First-principles data

hydroxylated (-111) surface of monoclinic HfO2 with 2.3 terminal and 2.3 bridging OH groups per nm², surface Hf atom (bonded to 7 O; 1.8 Å below the adsorbate-free surface's top heavy atom) beside intact adsorbed NbCl5, areal coverage of 0.76 per square nanometer by PBEsol ΔSCF on r2SCAN+rVV10 geometries (remark: its lab check passed, but had no case like this; a bond of the surface opens; less sure for a transition metal in a compound) -> Hf 4f7/2 BE shift from the substrate signal 0.15 eV